Simulation summary

PBEsol gives TiMoCo6 [P-6m2] a volume per atom of 11 Å3/atom.
WC gives V6O7F5 [C2] a mean density of states in a window of roughly ±0.4 eV centred on EF of 0.417 states/eV per atom, a spin polarisation in the vicinity of the Fermi level of 98.90 % and a maximum atom-resolved spin moment of 1.978 μB.
PBE+rVV10L predicts that zinc thioaluminate [Fd-3m] (+1.6% uniaxial strain along [110], other dimensions held) has a conduction-band effective mass of 0.31 m_e.
HSE06 predicts that FeLa2LiO6 [R-3] (+1.2% biaxial strain in the (0001) plane) has a maximum atom-resolved spin moment of 2.619 μB.
WC predicts that Pt2GePb [Pmn21] has a mean density of states in a window of roughly ±0.2 eV centred on EF of 0.385 states/eV per atom.
PBE+D3(BJ) predicts that VHf3S8 [P2/m] (+1% uniaxial strain along [010]) has a lattice constant a of 6.098 Å, a unit cell dimension b of 3.556 Å, a c-axis lattice parameter of 11.34 Å, a ρ of 5.691 g cm⁻³, an average nearest-neighbor distance of 2.482 Å and a shortest V nearest-neighbour distance of 2.421 Å.
PBEsol gives ordered TiSi0.5Ge0.5 [C2/m] (-2.4% biaxial strain in the (001) plane) a volume per atom of 15 Å3/atom.
PBEsol predicts that CrCdSSe [R3m] has a mean density of states in a window of roughly ±0.4 eV centred on EF of 0.338 states/eV per atom and a maximum atom-resolved spin moment of 3.014 μB.
optB88-vdW predicts that Co3RuSi4 [R3] has a calculated energy gap of 0.0 eV.
vdW-DF predicts that Pb4Sn3Se7 [R-3m] has a calculated energy gap of 0.5 eV.
PBE+D3(BJ) predicts that TiSnS4 [Cm] (-1% biaxial strain in the (100) plane) has a volume per atom of 20 Å3/atom.
r2SCAN predicts that Cs2MoNaF6 [Fm-3m] (+2.4% biaxial strain in the (111) plane) (remark: without LO-TO splitting) has a top zone-centre optical mode of 495 cm⁻¹.